{"formula": "(001) Ag2HgSnTe2S2 surface", "sg": "Fmm2", "case": "top layer a half layer of Ag, then 2 Te", "xc": "r²SCAN+rVV10", "E_vac − EF [eV]": 4.15}
{"formula": "(101) chalcopyrite CuInTe2 surface", "case": "top layer Cu, then Te, from the bulk band edges", "xc": "r²SCAN+rVV10", "CBM depth below vacuum [eV]": 4.35}
{"formula": "Mg4TeSe3", "sg": "R3m", "case": "Mg–Te antisite pair, charge: 0", "xc": "r²SCAN+rVV10", "remark": "ends as another defect, in which an exchanged atom lies far from the site that it was given", "E_f (close antisite pair) [eV]": 6.64}
{"formula": "CaMgSe2", "sg": "R-3m", "case": "V_Ca center", "xc": "r²SCAN with HSE06 band edges", "number of unpaired spins in charge state +2": 0.00, "number of unpaired spins in charge state -1": 1, "number of unpaired spins in charge state -2": 0.00}
{"formula": "(10-10) TiCrAs2 surface", "sg": "P-3m1", "case": "top layer As, then Ti", "xc": "r²SCAN", "γ_surf [J/m²]": 1.19}
{"formula": "(100) orthorhombic SrIrO3 surface", "case": "top layer a half layer of Ir2O2, then Sr, 2 O, 2 O, Sr and Ir2O2", "xc": "r²SCAN", "γ_surf [J/m²]": 1.25}
{"formula": "perovskite CaFeO3", "sg": "Pnma", "case": "neutral V_O center, site 8d at 0.21 0.54 0.71, O-rich", "xc": "r²SCAN+U", "formation energy E_f [eV]": 1.02}
{"formula": "hexagonal MnPtGa", "sg": "P63/mmc", "case": "dilute limit of Cu doping", "xc": "r²SCAN", "remark": "it replaces Pt", "dissolution enthalpy under solute-saturated conditions [eV]": 0.07, "ΔV on adding the solute [Å³ per solute atom]": -3.1}
{"formula": "(011) Sc3RuRh2Ge3 surface", "sg": "Amm2", "case": "top layer a half layer of Ge, then Sc, Sc, Ge and Ru", "xc": "r²SCAN", "E_vac − EF [eV]": 3.98}
{"formula": "Na2Pd(OH)6", "sg": "P-3", "xc": "r²SCAN+rVV10", "enthalpy of formation [eV per atom]": -1.19}
{"formula": "diamond cubic Si", "sg": "Fd-3m", "case": "Au on Si's site next to C on Si's site", "xc": "HSE06", "pair binding energy (energy released on pairing) for Au_Si^• + C_Si^× -> (Au_Si-C_Si)^• [eV]": 0.51, "pair binding energy (energy released on pairing) for Au_Si^× + C_Si^× -> (Au_Si-C_Si)^× [eV]": 0.44, "pair binding energy (energy released on pairing) for Au_Si′ + C_Si^× -> (Au_Si-C_Si)′ [eV]": 0.52}
{"formula": "(221) Fe5Ni3 surface", "sg": "Cmmm", "case": "top layer FeNi, then Fe3Ni", "xc": "r²SCAN", "direction-averaged surface stress (tensile positive) [N/m]": 2.0}
{"formula": "MgGa2SiAs4", "sg": "I-42m", "case": "Zn on Ga's site, in the growth that favours it most", "xc": "r²SCAN with HSE06 band edges", "defect formation energy with EF halfway between the VBM and CBM [eV]": 0.24}
{"formula": "LaPd", "sg": "Cmcm", "case": "(010) surface, ending in La over Pd", "xc": "r²SCAN", "γ_surf [J/m²]": 0.76}
{"formula": "Nb3Si1.5Ga0.5", "sg": "P4/mbm", "case": "random solid solution", "xc": "r²SCAN", "average volume per atom [Å3/atom]": 16.1}
{"formula": "(02-21) Cu3VTe3S surface", "sg": "R3m", "case": "top layer V, then TeS, from the bulk band edges", "xc": "r²SCAN", "IP [eV]": 4.20}